DFT results

| formula | space group | case | theory | result |
|---|---|---|---|---|
| NbN | P-6m2, no. 187 | vacancy-mediated cadmium diffusion, on Nb's site, paired with a vacancy of Nb | DFT-r2SCAN | Q_B(Cd, TS) from Bader charge analysis 0.89 e; magnetic moment of Cd at the transition state 0.06 μB; transition-state relaxation volume 1.3 Å³; d_min(Cd-N) at the TS 2.30 Å; d_min(Cd-Nb) at the TS 2.85 Å |
| cubic CdTe | - | rhenium-for-cadmium substitution (Re_Cd), charge +1, atom: Cd with 4 Te at 2.82 to 2.93 Å, 4.6 Å from the defect | DFT-r2SCAN | ground-state q_Bader(Cd) 0.59 e; Bader charge difference Δq of Cd (defective minus pristine crystal) -0.01 e |